First-principles data

Compound, Symmetry, Case, Method, Atomic volume [Å³/atom]
Co₄Fe₃Ni₂Si₃, P3̄m1, biaxially strained by -2% in the (0001) plane, MACE-MPA-0 (machine-learned potential), 10.9
MgNa₂Se₂, Ibam, -, PBEsol+D3(BJ), 23.6
As₃Ga₄In₄P₅, Cm, ordered Cm structure with 50% unlike-atom pairs, PET-MAD-S 1.6 (machine-learned potential), 23.8
AgCu2Sn, P-6m2, -, LDA, 16.8